Calculated properties

Compound	Symmetry	Case	Theory	Remark	E_f [eV per atom]
hexagonal YNiSi	P6_3/mmc	-	DFT-PBEsol	-	-0.8
orthorhombic Ca2AgPtIn4	Amm2	-	r2SCAN+SOC	doubtful: it includes the strain energy of another functional's geometry	-0.6
orthorhombic ZrAlB4	Pmma	2/2 superlattice	PET-MAD-S 1.6 (machine-learned potential)	-	-0.5
tetragonal MnCd3Se4	P-42m	-	DFT (r2SCAN)	-	-0.8
tetragonal Sc4AsS3	I4/mmm	-	optB86b-vdW	doubtful: it includes the strain energy of another functional's geometry	-1.9
tetragonal BaSrNi2Si2	P4mm	-	DFT-PBEsol	-	-0.5
Mg2PtPd	Cmmm	-	RPA@r2SCAN	-	-0.8
orthorhombic MgTi2O4	Cmcm	-	DFT (r2SCAN)	-	-3.1
rhombohedral Ga3Al2As4Sb	R3m	-	DFT (r2SCAN)	-	-0.4
Ca2RuGaN	P4/mmm	-	r2SCAN+SOC	-	-0.6
YTaB4	P6/mmm	-	RPA@r2SCAN	-	-0.8
monoclinic Li2ZnBr3Cl	Cm	-	SG4	-	-1.3
rhombohedral HfZr2S6	R-3	-	r2SCAN+D3(BJ)	-	-1.9
ZnTiF6	Fm-3m	-	SevenNet-0+D3(BJ) (machine-learned potential)	-	-2.9
cubic ScMnCo4	F-43m	-	hybrid DFT (HSE06)	-	-0.3
tetragonal ordered AlP0.8As0.2	I-4m2	-	DFT-PBEsol	-	-0.5
cubic Zr4N	Pm-3m	-	hybrid DFT (HSE06)	doubtful: it includes the strain energy of another functional's geometry	-0.8
cubic Au3In	Pm-3m	-	DFT (LDA)	-	-0.1
orthorhombic MgHfGeO5	Cmc2_1	-	MACE-MPA-0 (machine-learned potential)	-	-2.7
MgAu3B	Amm2	-	TM	-	0.2
monoclinic Al4NP2As	Pm	-	DFT-PBEsol	-	-0.6
rhombohedral BeZn3Te4	R3m	-	WC	doubtful: it includes the strain energy of another functional's geometry	-0.4
rhombohedral ordered CGe0.5Si3.5	R3m	-	PET-OMAD-S (machine-learned potential)	-	0.3
tetragonal Ba3SrNi4Si4	I4mm	-	DFT-PBEsol	-	-0.5
tetragonal ZrAgGa2	P4/mmm	-	DFT (LDA)	doubtful: it includes the strain energy of another functional's geometry	-0.4
monoclinic KNaLi2Be4Sb3P	Cm	-	DFT (r2SCAN)	-	-0.3
tetragonal Sr2EuCaMg2	I4/mmm	-	DFT-PBEsol	not the ground state	0.0
orthorhombic BeSiAs2	Pna2_1	-	PBEsol+D3(BJ)	doubtful: it includes the strain energy of another functional's geometry	-0.2
tetragonal Ta2Pd	I4/mmm	-	optB86b-vdW	-	-0.2
rhombohedral BaLaScHfO6	R3	-	DFT (r2SCAN)	-	-3.6
trigonal V4ZrS5Se5	P3m1	-	r2SCAN+D3(BJ)	-	-1.1
monoclinic ordered Cs0.4Li0.6I	C2/m	-	DFT (LDA)	doubtful: it includes the strain energy of another functional's geometry	-1.6